{"formula": "tetragonal CsLiCl₂", "sg": "P4/nmm", "xc": "r2SCAN+rVV10", "rate of change of the top mode's frequency with pressure [cm-1/GPa]": 14.4, "mode Grüneisen parameter of the highest-frequency phonon": 0.82, "lowest mode gamma of vibrations at 50 cm-1 or higher": 0.52, "K [GPa]": 22}
{"formula": "rhombohedral BiInS₂", "sg": "R-3m", "case": "n-type conduction", "xc": "HSE06 + SOC", "Seebeck coefficient at 300 K and a carrier concentration of 1e+18 cm⁻³ [μV K⁻¹]": -1, "Seebeck coefficient at 300 K and a carrier concentration of 1e+19 cm⁻³ [μV K⁻¹]": -1, "Seebeck coefficient at 300 K and a carrier concentration of 1e+20 cm⁻³ [μV K⁻¹]": -1, "Seebeck coefficient at 300 K and a carrier concentration of 1e+21 cm⁻³ [μV K⁻¹]": -1}